Simulation summary

DFT (r2SCAN) gives Sc4SiS2 in Cmc21 a V/N of 19.4 Å^3/atom.